Simulation summary

Sr2SnSe3 (P-3m1) | r2SCAN+rVV10 | net magnetization 0.00 Bohr magnetons per atom
Mn$_2$AuZn (Fm$\bar{3}$m, cubic) | r2SCAN | largest atomic magnetic moment 4.07 Bohr magnetons | net magnetization 0.00 T | magnitude of the spin polarisation of the Fermi-level density of states 0.0 % | ferromagnetic stabilization energy relative to the lowest competing magnetic order -17 meV per magnetic atom